Computed values

NbIr<sub>6</sub>Al<sub>5</sub> [No. 71] by r²SCAN => reflectance (450 nm) 51 %, reflectance (550 nm) 49 %, reflectance (633 nm) 49 %, reflectance (650 nm) 50 %
MgAg4Ga3 [C2/m] by r²SCAN => reflectance (450 nm) 79 %, reflectance (550 nm) 79 %, reflectance (633 nm) 80 %, reflectance (650 nm) 80 %
La<sub>6</sub>As<sub>3</sub>TeS<sub>2</sub> [No. 12] by r²SCAN+rVV10 => reflectance (450 nm) 27 %, reflectance (550 nm) 27 %, reflectance (633 nm) 18 %, reflectance (650 nm) 17 %
NiPt [No. 139] by r²SCAN => reflectance (450 nm) 66 %, reflectance (550 nm) 69 %, reflectance (633 nm) 74 %, reflectance (650 nm) 74 %
ScNi<sub>2</sub>Ge<sub>3</sub> [No. 139] by r²SCAN => reflectance (450 nm) 51 %, reflectance (550 nm) 52 %, reflectance (633 nm) 52 %, reflectance (650 nm) 52 %
Ta<sub>2</sub>V<sub>3</sub>P<sub>2</sub> [No. 12] by r²SCAN => reflectance (450 nm) 51 %, reflectance (550 nm) 53 %, reflectance (633 nm) 57 %, reflectance (650 nm) 58 %
ScPd5B [P4/mmm] by r²SCAN => reflectance (450 nm) 58 %, reflectance (550 nm) 50 %, reflectance (633 nm) 47 %, reflectance (650 nm) 48 %
Ta<sub>4</sub>RhC<sub>2</sub> [No. 63] by r²SCAN => reflectance (450 nm) 47 %, reflectance (550 nm) 53 %, reflectance (633 nm) 57 %, reflectance (650 nm) 57 %
La2Pd3PtGa2 [P3m1] by r²SCAN => reflectance (450 nm) 40 %, reflectance (550 nm) 39 %, reflectance (633 nm) 49 %, reflectance (650 nm) 53 %
WMo<sub>2</sub> [No. 65] by r²SCAN => reflectance (450 nm) 59 %, reflectance (550 nm) 57 %, reflectance (633 nm) 57 %, reflectance (650 nm) 57 %
Mn<sub>2</sub>SiB<sub>2</sub> [No. 65] by r²SCAN => reflectance (450 nm) 45 %, reflectance (550 nm) 51 %, reflectance (633 nm) 52 %, reflectance (650 nm) 52 %
Sr<sub>2</sub>Pt<sub>5</sub>Ag<sub>5</sub> [No. 47] by r²SCAN => reflectance (450 nm) 54 %, reflectance (550 nm) 57 %, reflectance (633 nm) 60 %, reflectance (650 nm) 60 %
SrAg<sub>3</sub>Au [No. 63] by r²SCAN => reflectance (450 nm) 59 %, reflectance (550 nm) 70 %, reflectance (633 nm) 67 %, reflectance (650 nm) 65 %
MgHfPdAg [No. 216] by r²SCAN => reflectance (450 nm) 40 %, reflectance (550 nm) 43 %, reflectance (633 nm) 46 %, reflectance (650 nm) 49 %
Nb<sub>4</sub>C<sub>3</sub>S [No. 194] by r²SCAN => reflectance (450 nm) 52 %, reflectance (550 nm) 66 %, reflectance (633 nm) 65 %, reflectance (650 nm) 65 %
VPt3 [Pm-3m] by r²SCAN => reflectance (450 nm) 69 %, reflectance (550 nm) 61 %, reflectance (633 nm) 60 %, reflectance (650 nm) 60 %
NbW<sub>5</sub>Mo<sub>4</sub> [No. 123] by r²SCAN => reflectance (450 nm) 55 %, reflectance (550 nm) 56 %, reflectance (633 nm) 59 %, reflectance (650 nm) 59 %
Pt3CuSn [C2/c] by r²SCAN => reflectance (450 nm) 48 %, reflectance (550 nm) 55 %, reflectance (633 nm) 59 %, reflectance (650 nm) 60 %
Sc<sub>3</sub>RhPdGa<sub>3</sub>Ge [No. 174] by r²SCAN => reflectance (450 nm) 49 %, reflectance (550 nm) 49 %, reflectance (633 nm) 54 %, reflectance (650 nm) 54 %
La<sub>7</sub>Co<sub>2</sub>Ag<sub>2</sub> [No. 44] by r²SCAN => reflectance (450 nm) 58 %, reflectance (550 nm) 61 %, reflectance (633 nm) 64 %, reflectance (650 nm) 64 %
Sc<sub>3</sub>Ir [No. 62] by r²SCAN => reflectance (450 nm) 39 %, reflectance (550 nm) 48 %, reflectance (633 nm) 51 %, reflectance (650 nm) 51 %
SrMg<sub>5</sub>Au<sub>3</sub> [No. 63] by r²SCAN => reflectance (450 nm) 67 %, reflectance (550 nm) 73 %, reflectance (633 nm) 75 %, reflectance (650 nm) 75 %
Ti<sub>3</sub>Bi [No. 223] by r²SCAN => reflectance (450 nm) 48 %, reflectance (550 nm) 55 %, reflectance (633 nm) 58 %, reflectance (650 nm) 58 %
Sc<sub>3</sub>Sn [No. 194] by r²SCAN => reflectance (450 nm) 43 %, reflectance (550 nm) 52 %, reflectance (633 nm) 51 %, reflectance (650 nm) 50 %